Computed values

Calculations on Sn2SiTe6 [C2/c] with phonons at Γ and the response to a field (r2SCAN+rVV10) yield a total (electronic + ionic) dielectric constant passed to AMSET of 14.5 and a polar phonon effective energy ħω_eff of 11 meV. With HSE06, we obtain for Hg2BeTe3 [Cmc21] a calculated band gap of 1.16 eV. Calculations on Bi2TeS2 [No. 160] with AMSET without the carriers' screening of phonons (r2SCAN's bands fitted to HSE06's, with spin-orbit coupling) yield a ratio of POP to total scattering rate for electrons in the pristine crystal at T = 600 K of 93 %, a best-to-worst-axis S²σ ratio at 600 K from AMSET, at the electron concentration that maximizes the best-axis S²σ of 54.8, an n-type PF_max at 600 K (AMSET, best axis) of 6.2 μW/(cm K²), an electron conductivity σn at 600 K (10¹⁹ electrons/cm³, AMSET) of 79 S/cm and a μn from AMSET at 600 K and 10¹⁹ electrons/cm³ of 49 cm2/V·s. With HSE06, we obtain for Ca2In2SeS4 [P-3m1] a calculated direct band gap of 1.09 eV. With HSE06, we obtain for Ba3InN [No. 127] a calculated band gap of 0.00 eV. With r2SCAN+U, we obtain for CaNiAs2O7 [No. 14] a density of 4.20 g/cm³ and an energy above the convex hull of competing phases of 19 meV per atom. With HSE06+D3, we obtain for CuMg2InS4 [No. 121] a magnetic moment of 0.00 μ_B/atom. With r2SCAN, we obtain for the (010) surface of ScTi2N3 [Immm] an E_vac − EF of 2.46 eV. With HSE06, we obtain for layered lithium niobite a calculated direct band gap of 2.41 eV. Calculations on chalcopyrite silver gallium selenide with r2SCANh yield a high-frequency dielectric constant of 7.00, a frequency of the lowest-lying optic mode at the zone centre of 27 cm^-1 and a frequency of the highest optical mode at the Γ point (LO–TO splitting included) of 270 cm^-1. As measured, it has an electronic permittivity of 6.8 (chalcopyrite). With AMSET without the carriers' screening of phonons (r2SCAN's bands fitted to HSE06's, with spin-orbit coupling), we obtain for K2GeP2 [Ibam] a μh (AMSET, 900 K) of 1 cm2/V·s, a p-type PF_max (AMSET, 900 K) of 3.4 μW/(cm K²), a thermoelectric power from AMSET for 10¹⁹ holes/cm³ at 900 K of 537 μV K⁻¹, a peak p-type ZT at 900 K with an assumed lattice thermal conductivity of 0.27, a hole mobility μh at 900 K along the second-highest-mobility axis (AMSET) of 0.0 cm2/V·s and a 1/τ_POP (holes, pure crystal, 900 K) of 765.0 per ps. With Boltzmann transport with scattering in proportion to the density of states (r2SCAN's bands fitted to HSE06's, with spin-orbit coupling), we obtain for Ba3Hf2O7 [No. 139] (temperature: 900, bands: hse06, doping: 19) a Seebeck coefficient α at 900 K for 10¹⁹ cm⁻³ electron doping with relaxation time τ ∝ 1/DOS of -426 μV K⁻¹ and a Seebeck coefficient α at nh = 10¹⁹ cm⁻³ and T = 900 K with relaxation time τ ∝ 1/DOS of 640 μV K⁻¹. With r2SCAN, we obtain for bcc zirconium a magnetic moment of 0.00 μ_B/atom. Calculations on the (107) face of Mg4Ag3 [No. 139] with r2SCAN yield an E_vac − EF of 4.02 eV. Calculations on BaSrCe2O6 [No. 11] with HSE06, with r2SCAN's spin-orbit correction yield a calculated photodiode band gap of 3.95 eV. With at 1064 nm, r2SCAN carried to HSE06's gap by Miller's rule, we obtain for ordered Zr0.75Ti0.25O2 [No. 121] a largest second-harmonic d coefficient for all-parallel polarisations at a fundamental wavelength of 1064 nm of 0.30 pm/V, a Kurtz–Perry effective NLO coefficient dKP at a fundamental wavelength of 1064 nm of 0.22 pm/V and a NLO FOM d²/n³ (phase-matched, 1064 nm) of 0.00 pm²/V². With r2SCAN, we obtain for the (100) surface of orthorhombic CaZrO3 [Pnma] a surface energy γ of 1.39 J/m^2. Calculations on PtCdBi [No. 216] with r2SCAN yield a density of 12.16 g/cm³, an energy above the convex hull of competing phases of 11 meV per atom, a cohesive energy of the solid of 3.32 eV atom⁻¹ and a density of states at the Fermi energy of 0.33 per eV per atom. Calculations on GaSe [P-6m2] with r2SCAN+rVV10 yield a density of 5.03 g/cm³, an energy above the convex hull of competing phases of -90 meV per atom and a cohesive energy of the solid of 3.54 eV atom⁻¹. In experiments on GaSe (phase not stated), the density is 5.03 g/cm³ (298 K). With r2SCAN, harmonic, we obtain for Er2Hf2O7 [Fd-3m] (element: Er, at: L) a square root of the one-axis MSD of erbium atoms at 0 K calculated with the r²SCAN functional of 0.0376 Å and a square root of the one-axis MSD of erbium atoms at 298 K calculated with the r²SCAN functional of 0.104 Å. With r2SCAN+rVV10, we obtain for the (11-20) surface of Y2CuGe3 [P6/mmm] an E_vac − EF of 3.97 eV. With G0W0@r2SCAN, we obtain for Sr4Cd3Tl [No. 139] a τe at 2 eV (G₀W₀) of 5.9 fs, a G0W0 electron inelastic scattering length at 2 eV of 3.0 nm, a G0W0 electron inelastic scattering length at 5 eV of 0.7 nm, a τh at 2 eV (G₀W₀) of 1.8 fs and a hot-hole inelastic mean free path λh at 2 eV from one-shot GW of 1.2 nm. With r2SCAN+U, we obtain for Cu2CoSiO5 [No. 4] a density of 4.92 g/cm³ and an energy above the convex hull of competing phases of 168 meV per atom. With r2SCAN, we obtain for Nb4CN3 [No. 221] a shear modulus G of 160 GPa and a tensile modulus of 411 GPa.